According to HISS, an O dangling bond (backed by two Al) with F in place of the O near the interface of amorphous Al2O3 on monolayer MoS2 (1.7 Å into the amorphous Al2O3 from interface 1) (remark: one site in one model; shallow levels aren't counted) has an energetically favoured defect charge q throughout the energy gap of single-layer MoS2 of 0.00 e.